interstitial H2O (molecular or as 2 OH) in amorphous InGaZnO4 quenched at 3 K/ps, averaged over void-adjacent sites | r2SCAN (remark: a learned potential made the glass; not checked against measurements, and a related check on crystals missed) | E(2 OH) − E(intact molecule) -0.47 eV